Computed values

Calculations on Mn₂Cu₂N [P4/mmm, no. 123] with GGA-PBEsol yield a cell volume per atom of 11.2 Å³/atom. With PET-OMat-S (machine-learned potential), we obtain for ordered In₀.₄Al₀.₆P₀.₈Sb₀.₂ [Imm2, no. 44] a cell volume per atom of 24.7 Å³/atom. With LDA, we obtain for UNi₂P₂ [P4/nmm, no. 129] a net magnetic moment μ of 0.35 μB per atom. With MACE-MPA-0 (machine-learned potential), we obtain for MgZnAsH [R3̄m, no. 166] a cell volume per atom of 15.8 Å³/atom. With PET-OMAD-S (machine-learned potential), we obtain for In4Al3As4P3 [R3m] an incompressibility of 64 GPa. With HSE, we obtain for ordered Ga₀.₇₅Al₀.₂₅As₀.₇₅Sb₀.₂₅ [R3m, no. 160] a cell volume per atom of 24.3 Å³/atom. Calculations on Cr₃Al₄ [I4/mmm, no. 139] (-0.8% (001) biaxial strain) with LDA yield a net magnetic moment μ of 0.25 μB per atom. With TM, we obtain for BeHgPbSe₄ [Aem2, no. 39] (remark: doubtful: it includes the strain energy of another functional's geometry) a formation energy per atom of -0.23 eV per atom. Calculations on BaCo₂Ge [P6₃/mmc, no. 194] (at a pressure of 6 GPa) with r²SCAN yield a theoretical band gap of 0.00 eV. With HSE, we obtain for Ba₂MgSeO₆ [Fm3̄m, no. 225] (+2.4% (001) biaxial strain) a theoretical lowest direct band-gap energy E_dir of 2.430 eV and a 50th-percentile optical transition energy of 11.08 eV. As measured, TiSi2 (ε) has a band gap of 0 eV (metallic, no gap). With revTPSS, we obtain for C40 titanium disilicide a theoretical band gap of 0.00 eV. With PET-OMat-S (machine-learned potential), we obtain for Zn₂CrS₄ [Aem2, no. 39] (remark: doubtful: it includes the strain energy of another functional's geometry) an energy per atom referenced to the I4̄2m atomic arrangement of 110.2 meV atom⁻¹. With GGA-PBEsol, we obtain for Pu4LaCo3 [I4/mcm] (remark: doubtful) a net magnetic moment μ of 2.44 μB per atom. Calculations on BaHfSb2O8 [P-3m1] with GGA-PBEsol yield a second-order elastic constant C33 of 91.23 GPa, a second-order elastic constant C44 of 17.56 GPa, a Poisson's ratio (Voigt–Reuss–Hill average) of 0.332, a polycrystalline longitudinal sound velocity of 4.179 km s⁻¹, a vt (polycrystal) of 2.098 km s⁻¹ and a Debye temperature ΘD from the average sound velocity of 268.8 K. Calculations on carbon diselenide (CSe₂) [P4₂/mnm, no. 136] with HSE06+D3 yield a theoretical band gap of 3.28 eV. Calculations on Pb2BiTaO6 [P4/mmm] (at 6 GPa) with GGA-PBEsol yield a cell volume per atom of 14.4 Å³/atom. With PBEsol+D3(BJ), we obtain for NaCdCO₃F [P6̄m2, no. 187] (remark: doubtful) a direction-averaged hole mass mh (harmonic mean) of 5.774 m_e. Calculations on Co2Ir2CuRu2 [Pm] (on the lattice of Co2Ni2CuRu2) with GGA-PBEsol yield a net magnetic moment μ of 0.40 μB per atom. Calculations on ordered In₂S₀.₅Se₂.₅ [C2/m, no. 12] with r2SCAN-L (remark: doubtful: it includes the strain energy of another functional's geometry) yield a formation energy per atom of -0.59 eV per atom. Calculations on K₂Li₂SrP₂ [R3̄m, no. 166] with r²SCAN yield a cell volume per atom of 29.7 Å³/atom. With HSE06+D3, we obtain for CF5NS2 [P-1] (+1% biaxial strain in the (100) plane) a longest C bond length in the first coordination shell of 1.216 Å. Calculations on Ti₃Ir [Fm3̄m, no. 225] with r²SCAN (remark: not the ground state) yield a D_calc of 8.888 g cm⁻³, a nearest-neighbor distance averaged over all atoms of 2.731 Å, a lattice parameter a of 6.308 Å and a shortest Ir nearest-neighbor distance of 2.731 Å. With PET-OMAD-S (machine-learned potential), we obtain for LaAu₄Al₃ [P4/mmm, no. 123] (in the LaAu₄Ga₃ lattice) a second-order elastic constant C44 of 22.52 GPa, a Poisson's ratio (Voigt–Reuss–Hill average) of 0.382, a polycrystalline longitudinal sound velocity of 3.522 km s⁻¹, a vt (polycrystal) of 1.540 km s⁻¹ and a Debye temperature ΘD from the average sound velocity of 192.0 K. With GGA-PBEsol, we obtain for Ti₅Co₄Al [P4/mmm, no. 123] (-3% (110) biaxial strain, out-of-plane dimension fixed) (remark: doubtful) a net magnetic moment μ of 0.19 μB per atom. With r²SCAN, we obtain for YRu₃AlSn [P6₃/mmc, no. 194] a formation energy per atom of -0.25 eV per atom. With GW (G₀W₀@PBE), we obtain for carbon dioxide (CO₂) [P4₂/mnm, no. 136] (at a pressure of 4 GPa) a theoretical lowest direct band-gap energy E_dir of 11.09 eV. With HSE06+D3, we obtain for Ga2SeS [Cm] (-1% uniaxial strain along [100]) a lattice parameter a of 9.840 Å, a lattice parameter b of 3.696 Å, a length of lattice vector c of 5.677 Å, a D_calc of 4.179 g cm⁻³, a nearest-neighbor distance averaged over all atoms of 2.380 Å and a shortest S nearest-neighbour distance of 2.351 Å. Calculations on In4B3N2As5 [R3m] with r²SCAN yield a cell volume per atom of 17.6 Å³/atom. Calculations on SrMnZnSb [P4/nmm] with GGA-PBEsol (remark: not the ground state) yield a D_calc of 5.820 g cm⁻³, a nearest-neighbor distance averaged over all atoms of 2.791 Å, a lattice parameter a of 3.937 Å, a length of lattice vector c of 12.14 Å and an average of the 4 shortest interatomic distances from the Sb site of 2.573 Å. Calculations on Pb4H6Cl10Si4 [P-1] (at 1.5 GPa) with rVV10 yield a theoretical lowest direct band-gap energy E_dir of 1.588 eV. With r²SCAN, we obtain for TaIr₂Al₅ [I4/mmm, no. 139] (in the TaCo₂Al₅ lattice) an incompressibility of 258 GPa. Calculations on Y₅AgSe₈ [I4̄, no. 82] with HSE yield a cell volume per atom of 23.4 Å³/atom.